ordered WS0.5Te0.5Se [#8] by rVV10 (remark: doubtful: it relaxed to a cell whose proportions differ from the given one's by over 8%) => harmonic mean of the directional hole effective masses 0.916 mₑ, Voigt–Reuss–Hill shear modulus 32.70 GPa, E_VRH 80.47 GPa, highest zone-center phonon frequency of the computed cell 381.1 cm-1, excess enthalpy over a mechanical mixture of P3m1 W2STe3 and P3m1 W2SSe3 7.151 meV/atom, VRH Poisson's ratio 0.230
TiVGe [#129] by DFT-LDA (remark: doubtful: it includes the strain energy of another functional's geometry) => formation enthalpy -0.63 eV per atom
HgIn2Te3Se [Cm] by AM05 => V/N 34.1 Å³/atom
MgLaCu2Ge2 [P-3m1] by r2SCAN meta-GGA => V/N 18.5 Å³/atom